Computed values

Formula	Space group	Method	Net moment [μB/atom]
orthorhombic Ca1 Pd1 Tl2	Cmcm	r2SCAN	0.00
RuIrSbTeS2	P21	r²SCAN+rVV10	0.00
Pt6B	C2/c	r2SCAN	0.00
orthorhombic LaSi (lanthanum monosilicide)	Cmcm	r²SCAN+rVV10	0.00